Calculated properties

With r²SCAN+rVV10, we obtain for Fr2PuI6 (Fm-3m) a magnetic moment per atom of 0.00 μB per atom.
Calculations on monoclinic Na7Ga2P5 (P2_1/m, No. 11) with HSE06 yield a calculated minimum direct band gap of 1.63 eV and a calculated band-gap energy (incl. SOC) of 1.48 eV.
With r2SCAN, we obtain for tetragonal Ba2Ir4Sn3Sb (P-4m2, No. 115) a plasma frequency of 3.14 eV, an rms electron group velocity at EF of 4.10 ×10⁵ m/s, a product of resistivity and mean free path of 22.2 ×10⁻¹⁶ Ω m², a plasma frequency along the direction where it is lowest of 1.39 eV, a largest principal plasma frequency of 3.71 eV and a ρλ product along the best axis of 16.0 ×10⁻¹⁶ Ω m².
Calculations on orthorhombic Rh5Al2Si (Pbam, No. 55) with r2SCAN yield a mean Rh Bader volume of 17.4 Å^3, a mean Al Bader volume of 5.0 Å^3 and a mean Si Bader volume of 9.2 Å^3.